Computed values

(111) Nb₂Ru₆B surface (Fm-3m, no. 225), 18.2 Å slab
functional: HSE06
calculated band gap: 0.0 eV

In2CoNiSb2, (11-20) film, about 9 Å thick ({110} on the underlying cubic axes)
functional: HSE06
calculated band gap: 0.0 eV

MoPtPd, (110) film, thickness: approx. 11 Å, indexing: ordered cell, substitution: Ag for outermost Pd
functional: HSE06
calculated band gap: 0.0 eV

TaNiP (Pnma), (010) surface, 5.3 Å film
functional: PBEsol
calculated band gap: 0.0 eV

Ca₄MgTe₅ (Immm, no. 71)
functional: PBEsol
calculated band gap: 1.4 eV

Hf₂RhAu₃ (P4mm, no. 99)
functional: PBEsol+DMFT
calculated band gap: 0.0 eV

Hf₅Zn (Cmmm, no. 65)
functional: HISS
calculated band gap: 0.0 eV

cobalt phosphoselenide (Pbca, no. 61)
functional: HSE06
calculated band gap: 1.5 eV

(11-20) AuSnBi surface (P3m1, no. 156), 6.3 Å slab
functional: HSE06
calculated band gap: 0.0 eV

ScNb₂O₆ (P2₁/c, no. 14)
functional: HSE06
calculated band gap: 0.0 eV

CaIr₂O₆ (P-31m, no. 162)
functional: r2SCAN+D3(BJ)-ATM
calculated band gap: 0.0 eV

SrIr₄Ga₂Ge₄, (001) film, thickness: approx. 9 Å, indexing: ordered cell, substitution: Sn for outermost Ge
functional: r²SCAN
calculated band gap: 0.0 eV

(001) ordered Ge₀.₄Si₀.₆ surface (C2/c, no. 15), H-terminated 9.3 Å slab
functional: r²SCAN
calculated band gap: 1.6 eV

(110) Sc₃Te₄ surface (C2/m, no. 12), 3.9 Å slab
functional: HSE06
calculated band gap: 0.0 eV

Ti4InGa (C2/m), (110) surface, 11.4 Å film
functional: HSE06
calculated band gap: 0.0 eV

ordered Cd₀.₅Hg₀.₅S (Pmc2₁, no. 26)
functional: HSE06
calculated band gap: 1.3 eV